First-principles data

GaCd2Ag (R3m) (same cell size and shape as AgZn2Ga) was studied in PET-MAD-S 1.6 (machine-learned potential), where its lowest optical phonon at the zone centre (negative if imaginary) equals 81.00 cm⁻¹.
Within HISS+SOC, GaAlB2Sb4 (Cm) is found to have a volume of 22.7 Å³ per atom.